DFT results

crystal, space group, method, remark, formation energy per atom [eV per atom]
monoclinic SnSi₂GeO₈, "Pm, monoclinic", revTPSS, doubtful: it includes the strain energy of another functional's geometry, -2.15